| Formula | Space group | Case | Method | Remark | Result | expt. |
|---|---|---|---|---|---|---|
| Mn2Ni3Ga | I4/mmm | (100) facet | r2SCAN meta-GGA | - | work function 4.46 eV | - |
| Mo3OsPt2 | P4/mmm | - | r2SCAN meta-GGA | - | theoretical energy band gap 0.00 eV | - |
| KCa7GaSn6Te7O42 | P3 | - | r2SCAN+rVV10 | - | enthalpy of formation -1.98 eV atom⁻¹ | - |
| BaPbS2 | R-3m | - | r2SCAN+rVV10 | - | enthalpy of formation -1.54 eV atom⁻¹ | - |
| TaPtAl | P63/mmc | - | r2SCAN meta-GGA | - | shear modulus of elasticity 63 GPa; modulus of elasticity 172 GPa | - |
| cubic BN | - | - | r2SCANh | - | theoretical energy band gap 5.76 eV | band gap = 6.0 eV (cubic) |
| Cd2ZnBeS4 | I-4 | (102) facet | r2SCAN+rVV10 | - | specific surface energy 0.65 J/m² | - |
| PdPtF8 | C2 | (11-1) facet | r2SCAN+rVV10 | may be polar | specific surface energy 0.66 J/m² | - |